Computed values

Calculations on intermetallic Rh4AuMg3 (I4_1/amd) (external pressure of 5 GPa) with r2SCAN meta-GGA yield a lattice constant a of 6.166 Å, a lattice constant c of 12.17 Å, a density of 9.781 g/cm³, a mean distance to the nearest neighbour of 2.633 Å, a shortest distance from Au to its first shell of neighbours of 2.708 Å and a longest distance from Au to its first shell of neighbours of 3.085 Å.

Calculations on BaLaTi2O5 (P4/mmm) with r2SCAN meta-GGA yield a lattice constant a of 3.986 Å, a lattice constant c of 7.660 Å, a density of 6.167 g/cm³ and a mean distance to the nearest neighbour of 2.159 Å.